r2SCAN+rVV10 predicts that the (110) surface of Al2Te2Se in Cc (remark: perhaps lowered by a distortion) has a surface energy of 0.49 J/m2.
r2SCAN meta-GGA predicts that the (22-43) AlFe8 surface in #148 has a work function of 3.75 eV.
the study of a defect (r2SCAN+rVV10, against HSE06's band edges) gives a manganese dopant on a gallium site (Mn_Ga) in GaMg2AgTe4 in #121 a defect's formation energy in mid-gap, under the growth that favours it of 0.09 eV.
r2SCAN+rVV10 gives In2CuPSe2 in #119 an energy of formation of -0.47 eV/atom.
r2SCAN meta-GGA gives a neutral silver-site vacancy (V_Ag) in chalcopyrite GaAgSe2 a change of the net moment by a vacancy of 0.00 μB.
RPBE predicts that the (110) ZnGd surface in #221 has an adsorption energy of C by RPBE of 1.88 eV.
r2SCAN meta-GGA gives ReInSrO6 in #163 a bulk modulus of 88 GPa.
r2SCAN+rVV10 predicts that Bi4In4CdS in #160 has an energy of formation of -0.14 eV/atom.
r2SCAN+rVV10 gives MgMnTe2 in P-4m2 a net moment of 0.00 μB/atom.
r2SCAN+rVV10 gives Ni4La3P4 in #71 a volume of 17.1 Å³/atom.
the study of adsorption in HSE06 (starting from r2SCAN's structures) gives the (10-2) AgNa2F4 surface in #14 an adsorption energy of CO by HSE06 of -0.07 eV.
r2SCAN meta-GGA gives Ba4O3 in #221 a theoretical band gap of 0.00 eV.